## the aqueous cleavage of the Si-H bond of Si(GeH3)(SiH3)2-H (a cluster model of SiGe) by water, 3 further explicit waters, in pure water, associative path
ωB97M-V/C-PCM//B3LYP-D4 results
remark: this method missed its lab check; the change with temperature is unreliable
log₁₀(k_TST/s⁻¹) per bond (pure H₂O, 80 °C): -10.5
log₁₀(k_TST/s⁻¹) per bond (pure H₂O, 160 °C): -7.8

## the aqueous cleavage of the Sn-O bond of Sn(OH)3-OSn(OH)3 (a cluster model of SnO2) by acid hydrolysis with H3O⁺, 2 further explicit waters, etchant at 1 mol/L, hydrolysis
LC-ωPBE-D3(BJ)/SMD//B3LYP-D4 results
remark: this method missed its lab check; the change with temperature is unreliable; the metal has fewer neighbors than in many solids, so may react far more easily than its film; the metal may hold too few waters; ωB97M-V's barriers on metals are below measured ones; forms with a further bridge, which can be much lower, were left out
lg(k/s⁻¹) per bond from Eyring theory at 80 °C and c(etchant) = 1 mol/L: 4.5
lg(k/s⁻¹) per bond from Eyring theory at 160 °C and c(etchant) = 1 mol/L: 5.9